DFT results

We ran PBEsol on MoNi8 in I4/mmm, No. 139 (remark: without LO-TO splitting) and found that its highest zone-center phonon frequency is 293 cm-1.